Computed values

- AgZn3GaS5 (space group P1): r2SCAN highest polar longitudinal optical phonon frequency 383 cm⁻¹
- Mn5 O8 (space group C2/m, No. 12): r2SCAN+U and HSE06 highest polar longitudinal optical phonon frequency 731 cm⁻¹
- Ba2MnTeO6 (space group Fm-3m): r2SCAN+U and HSE06 highest polar longitudinal optical phonon frequency 681 cm⁻¹
- Ir1 K2 Nd2 O7 (space group R3̄c, No. 167): r2SCAN and HSE06 highest polar longitudinal optical phonon frequency 695 cm⁻¹